Mo3N (P6322, #182) / PBEsol+DMFT / largest lasting moment of a d shell in the paramagnet 0.083 μB / largest instantaneous moment of a d shell 1.775 μB / mass enhancement of the quasiparticles 1.138
La2AlSi2 (Immm, #71), cell parameters taken from La2InSi2 / r2SCAN / electron-phonon coupling constant λ 0.855 / electrons' mean free path at 300 K 2.964 nm
ZnTlAlSe3Te (P1, #1), -0.5% (001) biaxial strain / B3LYP / computed smallest direct gap 1.599 eV / energy relative to the unstrained cell 0.256 meV/atom / mean in-plane stress, positive in tension -0.282 GPa
Zr4PtNi (P4/mmm, #123) / PBEsol / volume 18.7 Å³ per atom
CsMgSbCl6 (P312, #149) / r2SCAN / lowest optical phonon at the zone centre (negative if imaginary) 28.89 cm⁻¹ / mean electronic relative permittivity 2.802 / long-wavelength refractive index (mean over directions) 1.674 / birefringence (extraordinary less ordinary index) -0.138
ordered In0.25Ga0.5Al0.25Sb (I-4, #82) / optB88-vdW (remark: doubtful: it includes the strain energy of another functional's geometry) / formation energy -0.15 eV per atom
SrCuO6I (P312), +1.5% uniaxial strain along [1-100], other dimensions held / HISS / lowest optical phonon at the zone centre (negative if imaginary) 123.0 cm⁻¹
AgInSe2 (R-3m, #166), uniaxial [1-100] strain of +1.5% / r2SCAN / energy relative to the unstrained cell -1.036 meV/atom / uniaxial stress, positive in tension 0.392 GPa
Rb2SrCdAs2 (P-4m2) / LDA / volume 30.7 Å³ per atom
K2AcSbSe4 (P2/m, #10), cell parameters taken from K2AcSbTe4 / BLYP / computed smallest direct gap 1.113 eV
NbRu3B (Pm-3m, #221) / SevenNet-l3i5 (machine-learned potential) / volume 13.5 Å³ per atom
AuAg2In (I4/mmm, #139) / MACE-MPA-0 (machine-learned potential) / elastic constant C44 22.87 GPa / Poisson's ratio (Hill average) 0.396
I4BrCl (P1) / r2SCAN+D3(BJ) / density 4.221 g/cm³ / mean distance to the nearest neighbour 2.680 Å / lattice constant a 7.218 Å / lattice constant b 7.367 Å / lattice constant c 9.635 Å / mean distance from Br to its nearest neighbour 2.653 Å
ordered Sr0.5Ca0.5O (I41/amd, #141) / RPA@r2SCAN / formation energy -3.10 eV per atom
PtMn (Pm-3m, #221) / PBEsol (remark: not the ground state) / magnetic moment 2.22 μB per atom
Zr3C2P (P63/mmc, #194) / PBEsol / lowest optical phonon at the zone centre (negative if imaginary) 85.69 cm⁻¹ / resistivity from phonons at 300 K (in the basal plane) 19.25 μΩ cm / resistivity from phonons at 300 K (along c) 70.37 μΩ cm / electron-phonon coupling constant λ 0.384 / electrons' mean free path at 300 K 6.944 nm